First-principles data

At the DFT (PBEsol) level, rhombohedral Sn2ZnCuO6 (R3, rhombohedral) shows a ρ_calc of 6.765 g/cm³, an average nearest-neighbour interatomic distance of 2.038 Å, a unit-cell edge length a of 5.304 Å, a unit-cell edge length c of 13.97 Å and a mean Cu-site bond distance (CN = 6) of 2.117 Å.
According to PBE+D3(BJ), monoclinic BiLiCl4 (C2/m, monoclinic) has a ρ_calc of 3.860 g/cm³, an average nearest-neighbour interatomic distance of 2.630 Å, a unit-cell edge length a of 11.97 Å, a cell length b of 3.928 Å, a unit-cell edge length c of 6.643 Å and a conventional unit-cell parameter β of 99.67 degrees.